{"formula": "silicon", "case": "Re_i defect, charge 0, spin 1/2, about D2 symmetry, nucleus: Si with 4 Si at 2.35 to 2.39 Å and 1 Re at 2.72 Å, 2.72 Å from the atom with the most spin, mean of 2 alike, the higher in axial coupling's size of 2 such", "xc": "hybrid DFT (HSE06)", "remark": "rough, as it's sensitive to the k-mesh; the isotropic part lacks core polarization", "²⁹Si A-tensor principal component of least magnitude [MHz]": 19.8, "²⁹Si A-tensor principal component of second-largest magnitude [MHz]": 22.3, "silicon-29 hyperfine interaction along the principal axis of strongest coupling [MHz]": 23.0}
{"formula": "4H-SiC", "sg": "P63mc", "case": "Nb on Si's site, 4H polytype, charge 0, spin 1/2, on the quasi-cubic site of Si, about C1 symmetry, nucleus: Si with 4 C at 1.85 to 1.89 Å, 3.11 Å from the atom with the most spin", "xc": "hybrid DFT (HSE06)", "remark": "not fully relaxed; the isotropic part lacks core polarization", "²⁹Si A-tensor principal component of least magnitude [MHz]": -42.8, "²⁹Si A-tensor principal component of second-largest magnitude [MHz]": -43.2, "silicon-29 hyperfine interaction along the principal axis of strongest coupling [MHz]": -49.1}